{"formula": "strontium lead tungsten oxide (SrPbW2O8)", "sg": "I-4", "xc": "r2SCAN meta-GGA", "remark": "doubtful: it includes the strain energy of another functional's geometry", "ΔHf [eV per atom]": -2.5}
{"formula": "O3-type NaCoO2", "xc": "DFT (PBE)", "ΔHf [eV per atom]": -1.3}
{"formula": "tantalum niobium silicide (TaNbSi)", "sg": "P3m1", "xc": "PET-OMAD-S (machine-learned potential)", "ΔHf [eV per atom]": -0.1}
{"formula": "vacancy-ordered double perovskite Cs2SnBr6", "sg": "Fm-3m", "xc": "PET-OMat-S (machine-learned potential)", "ΔHf [eV per atom]": -1.4}
{"formula": "scandium yttrium gallium nitride (ScYGaN3)", "sg": "P3m1", "xc": "DFT-LDA", "ΔHf [eV per atom]": -1.5}
{"formula": "L11 PtCu", "xc": "r²SCAN+rVV10", "remark": "doubtful: it includes the strain energy of another functional's geometry", "ΔHf [eV per atom]": -0.2}
{"formula": "zirconium tantalum carbide (ZrTa2C3)", "sg": "P-3m1", "xc": "DFT-LDA", "remark": "doubtful: it includes the strain energy of another functional's geometry", "ΔHf [eV per atom]": -0.8}
{"formula": "gold silver antimonide (AuAg2Sb)", "sg": "P3m1", "xc": "DFT (PBEsol)", "ΔHf [eV per atom]": 0.1}
{"formula": "scandium iridium silicide (ScIrSi3)", "sg": "I4mm", "xc": "DFT (PBEsol)", "ΔHf [eV per atom]": -0.7}
{"formula": "intermetallic TaMo2", "sg": "I4/mmm", "xc": "DFT (PBEsol)", "ΔHf [eV per atom]": -0.2}
{"formula": "niobium molybdenum nitride (NbMo3N4)", "sg": "P-6m2", "xc": "r²SCAN+SOC", "ΔHf [eV per atom]": -0.7}
{"formula": "niobium antimonide (Nb3Sb)", "sg": "Pm-3n", "xc": "PET-OMAD-S (machine-learned potential)", "ΔHf [eV per atom]": -0.3}
{"formula": "titanium molybdenum germanide (TiMoGe4)", "sg": "P4/mmm", "xc": "PET-OMat-S (machine-learned potential)", "ΔHf [eV per atom]": -0.2}
{"formula": "yttrium rhodium carbide (YRh3C)", "sg": "Pm-3m", "xc": "MS2", "ΔHf [eV per atom]": -0.4}
{"formula": "RuIrPtCu", "sg": "P3m1", "xc": "PET-MAD-S 1.6 (machine-learned potential)", "ΔHf [eV per atom]": 0.0}
{"formula": "rubidium silver chloride (Rb3AgCl4)", "sg": "Pm-3m", "xc": "DFT-LDA", "ΔHf [eV per atom]": -1.6}
{"formula": "tantalum hafnium carbide (Ta3HfC4)", "sg": "P4/mmm", "xc": "LDA+SOC", "remark": "doubtful: it includes the strain energy of another functional's geometry", "ΔHf [eV per atom]": -0.7}
{"formula": "intermetallic NbTaW2", "sg": "Cmm2", "xc": "PET-OMat-S (machine-learned potential)", "ΔHf [eV per atom]": 0.0}
{"formula": "HgZnSTe", "sg": "R3m", "xc": "WC", "remark": "doubtful: it includes the strain energy of another functional's geometry", "ΔHf [eV per atom]": -0.3}
{"formula": "In2GaP2As", "sg": "I-4m2", "xc": "PET-MAD-S 1.6 (machine-learned potential)", "ΔHf [eV per atom]": -0.4}
{"formula": "Heusler LiAg2Sn", "xc": "rev-vdW-DF2", "ΔHf [eV per atom]": -0.2}
{"formula": "K4H3I", "sg": "Pm-3m", "xc": "PET-OMAD-S (machine-learned potential)", "ΔHf [eV per atom]": -0.4}
{"formula": "intermetallic TiRhCuAl", "sg": "P4mm", "xc": "DFT (PBE)", "ΔHf [eV per atom]": -0.6}
{"formula": "intermetallic IrRhAl2", "sg": "P4/mmm", "xc": "MACE-MPA-0 (machine-learned potential)", "ΔHf [eV per atom]": -1.0}